Within transition-state theory on ωB97M-V//r2SCAN+rVV10, the reaction O-H* + Mo(PhEt)2 → O-Mo(PhEt)(PhEt·H)* (Mo(PhEt)2 = bis(ethylbenzene)molybdenum) on OH- and NH-terminated β-Si3N4(0001) (6.0 OH/nm², 6.0 NH/nm²) (cell footprint 1.50 nm², gas pressure set to 10 Pa) (remark: r2SCAN+rVV10 missed its lab check on sticking probabilities; a lower path may exist; the product can fall back, so it assumes a further step that takes 1 s; the slab has a lower form) is found to have a base-10 logarithm of the per-site net rate in s⁻¹ at 150 °C, assuming no competing reactions of -11.7, a base-10 logarithm of the per-site net rate in s⁻¹ at 250 °C, assuming no competing reactions of -12.4, a base-10 logarithm of the per-site net rate in s⁻¹ at 350 °C, assuming no competing reactions of -12.8 and a base-10 logarithm of the per-site net rate in s⁻¹ at 450 °C, assuming no competing reactions of -13.1.

The reaction AlHMe2 → AlC2H6* + H* (AlHMe2 = hydridodimethylaluminium) at a full inhibitor layer of (dimethylamino)trimethylsilane (bound by SiMe3(NMe2) + H* → SiC3H9* + C2H7N; 2.8 per nm²) on a-SiO2 with an OH site density of 4.1 sites/nm² (cell footprint 1.45 nm², gas pressure set to 10 Pa) was studied in transition-state theory on optB88-vdW//r2SCAN+rVV10 (remark: not checked against measurements; one patch of a glass that a learned potential made; the slab has a lower form; with estimated vibrations), where its base-10 logarithm of the per-site net rate in s⁻¹ at 150 °C, assuming no competing reactions equals -3.0, its base-10 logarithm of the per-site net rate in s⁻¹ at 250 °C, assuming no competing reactions equals -2.9 and its base-10 logarithm of the per-site net rate in s⁻¹ at 350 °C, assuming no competing reactions equals -2.8.

The reaction Ru(tmm)(CO)3 → Ru(tmm)(CO)2* + CO* (Ru(tmm)(CO)3 = tricarbonyl(trimethylenemethane)ruthenium) on 0.50 ML O/W(110) in the (2×1) phase (3-fold hollow sites) (cell footprint 1.13 nm², gas pressure set to 10 Pa) was studied in transition-state theory on rev-vdW-DF2//r2SCAN+rVV10 (remark: this method missed its lab check on sticking probabilities; a bond of the adsorbed molecule is much longer than in the gas; a lower path may exist; a lower, reacted state exists; the product can fall back, so it assumes a further step that takes 1 s; the saddle may be that of another motion), where its base-10 logarithm of the per-site net rate in s⁻¹ at 150 °C, assuming no competing reactions equals -3.7, its base-10 logarithm of the per-site net rate in s⁻¹ at 250 °C, assuming no competing reactions equals -5.9, its base-10 logarithm of the per-site net rate in s⁻¹ at 350 °C, assuming no competing reactions equals -7.5 and its base-10 logarithm of the per-site net rate in s⁻¹ at 450 °C, assuming no competing reactions equals -8.5.

The reaction MoH2(PhEt)* + H2 → MoH2(H2)* + PhEt on Si(100)-(2×1), with one H on each dimer atom, carrying the product of Mo(PhEt)2 → Mo(PhEt)* + PhEt (with further changes of bonds) (cell footprint 1.18 nm², gas pressure set to 10 Pa) was studied in transition-state theory on rev-vdW-DF2//r2SCAN+rVV10 (remark: not checked against measurements; a lower path may exist; a structure isn't fully relaxed; the adsorbed product is no minimum; the precursor's own reaction is doubtful; the products lie above the transition state), where its base-10 logarithm of the per-site net rate in s⁻¹ at 150 °C, assuming no competing reactions equals -24.8, its base-10 logarithm of the per-site net rate in s⁻¹ at 250 °C, assuming no competing reactions equals -18.4, its base-10 logarithm of the per-site net rate in s⁻¹ at 350 °C, assuming no competing reactions equals -14.0 and its base-10 logarithm of the per-site net rate in s⁻¹ at 450 °C, assuming no competing reactions equals -11.0.

Within transition-state theory on HSE06-D3(BJ)//r2SCAN+rVV10, the reaction MoO2Cl2 → MoO2Cl* + Cl* at a full inhibitor layer of butanethiol (bound by BuSH + F* → C4H9S* + HF; 4.2 per nm²) on amorphous HfO2 with 6.7 F per nm² (1.19 nm² cell, gas at 10 Pa) (remark: not checked against measurements; from a constrained structure, not a true saddle; one patch of a glass that a learned potential made; other bonds change too; the product can fall back, so it assumes a further step that takes 1 s; the slab has a lower form; with estimated vibrations) is found to have a base-10 logarithm of the per-site net rate in s⁻¹ at 250 °C, assuming no competing reactions of -10.7, a base-10 logarithm of the per-site net rate in s⁻¹ at 400 °C, assuming no competing reactions of -11.3 and a base-10 logarithm of the per-site net rate in s⁻¹ at 550 °C, assuming no competing reactions of -11.6.

Within transition-state theory on r2SCAN+rVV10, the reaction HfCl4 → HfCl3* + Cl* at a full inhibitor layer of CF3C2H4SH (bound by CF3C2H4SH → C3H4SF3* + ½ H2; 5.7 per nm²), less one molecule per cell, on bare Ru(0001) surface (cell footprint 1.57 nm², gas pressure set to 10 Pa) (remark: not checked against measurements; from a constrained structure, not a true saddle; the inhibitors move aside, over an unknown barrier; the product can fall back, so it assumes a further step that takes 1 s; the reference layer relaxed to a lower form; the top may be a constrained point on the way into the layer; with estimated vibrations) is found to have a base-10 logarithm of the per-site net rate in s⁻¹ at 150 °C, assuming no competing reactions of -6.0, a base-10 logarithm of the per-site net rate in s⁻¹ at 250 °C, assuming no competing reactions of -6.7 and a base-10 logarithm of the per-site net rate in s⁻¹ at 350 °C, assuming no competing reactions of -7.7.

The reaction O-[C3H9Si]* + MoO2Cl2 → O-MoO2Cl* + [C3H9Si]Cl at a full inhibitor layer of (dimethylamino)trimethylsilane (bound by SiMe3(NMe2) + H* → SiC3H9* + C2H7N; 2.3 per nm²) on hydroxylated rutile SnO2(110) with terminal and bridging OH at 4.7 and 4.7 per nm² respectively (cell footprint 1.29 nm², gas pressure set to 10 Pa) was studied in transition-state theory on optB88-vdW//r2SCAN+rVV10 (remark: not checked against measurements; an unconfirmed saddle; sensitive to the slab's thickness; with estimated vibrations), where its base-10 logarithm of the per-site net rate in s⁻¹ at 250 °C, assuming no competing reactions equals -18.9, its base-10 logarithm of the per-site net rate in s⁻¹ at 400 °C, assuming no competing reactions equals -14.7 and its base-10 logarithm of the per-site net rate in s⁻¹ at 550 °C, assuming no competing reactions equals -12.0.

Within transition-state theory on rev-vdW-DF2//r2SCAN+rVV10, the reaction [C6H5N]H* + InMe3 → [C6H5N]InMe2* + CH4 (InMe3 = trimethylindium) at a full inhibitor layer of aniline (bound by aniline + OH* → C6H6N* + H2O; 4.5 per nm²), less one molecule per cell, on a-Al2O3 with an OH site density of 7.2 sites/nm² (cell footprint 1.11 nm², gas pressure set to 10 Pa) (remark: not checked against measurements; one patch of a glass that a learned potential made; the slab has a lower form; with estimated vibrations) is found to have a base-10 logarithm of the per-site net rate in s⁻¹ at 150 °C, assuming no competing reactions of -7.6, a base-10 logarithm of the per-site net rate in s⁻¹ at 250 °C, assuming no competing reactions of -6.5 and a base-10 logarithm of the per-site net rate in s⁻¹ at 350 °C, assuming no competing reactions of -5.7.

The reaction [C4H9S]* + NiCp2 → C5H5* + [C4H9S]Ni(C5H5) (NiCp2 = bis(cyclopentadienyl)nickel) at a full inhibitor layer of butanethiol (bound by BuSH → C4H9S* + ½ H2; 5.6 per nm²), less one molecule per cell, on TiN (100), bare (cell footprint 1.78 nm², gas pressure set to 10 Pa) was studied in transition-state theory on optB88-vdW//r2SCAN+rVV10 (remark: not checked against measurements; from a constrained structure, not a true saddle; the final products' energy is unknown; the reference layer relaxed to a lower form; with estimated vibrations), where its base-10 logarithm of the per-site net rate in s⁻¹ at 150 °C, assuming no competing reactions equals -43.3, its base-10 logarithm of the per-site net rate in s⁻¹ at 250 °C, assuming no competing reactions equals -35.0 and its base-10 logarithm of the per-site net rate in s⁻¹ at 350 °C, assuming no competing reactions equals -29.3.

The reaction Ru(tmm)(CO)3 → RuC6H6O2* + CO* (Ru(tmm)(CO)3 = tricarbonyl(trimethylenemethane)ruthenium) at a full inhibitor layer of butanethiol (bound by BuSH → C4H9S* + ½ H2; 5.0 per nm²) on 0.50 ML O/Mo(110) in the (2×1) phase (3-fold hollow sites) (cell footprint 1.82 nm², gas pressure set to 10 Pa) was studied in transition-state theory on rev-vdW-DF2//r2SCAN+rVV10 (remark: not checked against measurements; a structure isn't fully relaxed; from a constrained structure, not a true saddle; the final products' energy is unknown; with estimated vibrations), where its base-10 logarithm of the per-site net rate in s⁻¹ at 150 °C, assuming no competing reactions equals -44.3, its base-10 logarithm of the per-site net rate in s⁻¹ at 250 °C, assuming no competing reactions equals -36.1 and its base-10 logarithm of the per-site net rate in s⁻¹ at 350 °C, assuming no competing reactions equals -30.4.

Within transition-state theory on rev-vdW-DF2//r2SCAN+rVV10, the reaction O-H* + Hf(NMe2)4 → O-Hf(NMe2)3* + HNMe2 (Hf(NMe2)4 = tetrakis(dimethylamido)hafnium) at a full inhibitor layer of (dimethylamino)trimethylsilane (bound by SiMe3(NMe2) + H* → SiC3H9* + C2H7N; 2.8 per nm²), less one molecule per cell, on native cobalt oxide, modelled as wurtzite CoO(0001) with 5.7 bridging OH/nm² (cell footprint 1.40 nm², gas pressure set to 10 Pa) (remark: not checked against measurements; this method nearly closes the oxide's gap; with estimated vibrations) is found to have a base-10 logarithm of the per-site net rate in s⁻¹ at 150 °C, assuming no competing reactions of -5.3, a base-10 logarithm of the per-site net rate in s⁻¹ at 250 °C, assuming no competing reactions of -5.7 and a base-10 logarithm of the per-site net rate in s⁻¹ at 350 °C, assuming no competing reactions of -5.9.

Within transition-state theory on rev-vdW-DF2//r2SCAN+rVV10, the reaction [C6H13S]* + Ru(tmm)(CO)3 → [C6H13S]Ru(tmm)(CO)2* + CO (Ru(tmm)(CO)3 = tricarbonyl(trimethylenemethane)ruthenium) at a full inhibitor layer of hexanethiol (bound by HexSH → C6H13S* + ½ H2; 6.1 per nm²), less one molecule per cell, on bare Cu(111) surface (cell footprint 1.48 nm², gas pressure set to 10 Pa) (remark: not checked against measurements; a structure isn't fully relaxed; from a constrained structure, not a true saddle; the final products' energy is unknown; with estimated vibrations) is found to have a base-10 logarithm of the per-site net rate in s⁻¹ at 150 °C, assuming no competing reactions of -38.6, a base-10 logarithm of the per-site net rate in s⁻¹ at 250 °C, assuming no competing reactions of -31.4 and a base-10 logarithm of the per-site net rate in s⁻¹ at 350 °C, assuming no competing reactions of -26.5.

The reaction MoCl5 → MoCl4* + Cl* at a full inhibitor layer of butanal (bound by butanal → C4H7O* + ½ H2; 6.1 per nm²) on bare Co(0001) (1.47 nm² cell, gas at 10 Pa) was studied in transition-state theory on r2SCAN+rVV10 (remark: not checked against measurements; a product has no bond to the surface, and might desorb; an unconfirmed saddle; the adsorbed precursor is ionized, so this holds only at about one per cell; the inhibitors move aside, over an unknown barrier; the product can fall back, so it assumes a further step that takes 1 s; with estimated vibrations), where its base-10 logarithm of the per-site net rate in s⁻¹ at 250 °C, assuming no competing reactions equals -10.8, its base-10 logarithm of the per-site net rate in s⁻¹ at 400 °C, assuming no competing reactions equals -8.9 and its base-10 logarithm of the per-site net rate in s⁻¹ at 550 °C, assuming no competing reactions equals -9.6.

The reaction Ru(EtCp)2 → C14H17Ru* + H* (by C-H scission; Ru(EtCp)2 = bis(ethylcyclopentadienyl)ruthenium) at a full inhibitor layer of pyridine (bound by pyridine → C5H4N* + H*; 2.0 per nm²) on amorphous MoO3 surface bearing 4.1 OH groups per square nanometer, a model of the native oxide on Mo metal (cell footprint 1.46 nm², gas pressure set to 10 Pa) was studied in transition-state theory on r2SCAN+rVV10 (remark: not checked against measurements; a higher saddle may lie on the way; a structure isn't fully relaxed; from a constrained structure, not a true saddle; its electronic state is in doubt; one patch of a glass that a learned potential made; the product can fall back, so it assumes a further step that takes 1 s; with estimated vibrations), where its base-10 logarithm of the per-site net rate in s⁻¹ at 150 °C, assuming no competing reactions equals -34.5, its base-10 logarithm of the per-site net rate in s⁻¹ at 250 °C, assuming no competing reactions equals -28.2 and its base-10 logarithm of the per-site net rate in s⁻¹ at 350 °C, assuming no competing reactions equals -25.3.

Within transition-state theory on rev-vdW-DF2//r2SCAN+rVV10, the reaction MoCl5 → MoCl4* + Cl* at a full inhibitor layer of bis(dimethylamino)dimethylsilane (bound by SiMe2(NMe2)2 → SiC4H12N* + C2H6N*; 1.3 per nm²) on bare TaN(100) (cubic, distorted) (cell footprint 1.54 nm², gas pressure set to 10 Pa) (remark: not checked against measurements; its electronic state is in doubt; the ideal slab's distortion is peculiar to this cell; the product can fall back, so it assumes a further step that takes 1 s; with estimated vibrations) is found to have a base-10 logarithm of the per-site net rate in s⁻¹ at 250 °C, assuming no competing reactions of -6.3, a base-10 logarithm of the per-site net rate in s⁻¹ at 400 °C, assuming no competing reactions of -4.9 and a base-10 logarithm of the per-site net rate in s⁻¹ at 550 °C, assuming no competing reactions of -4.0.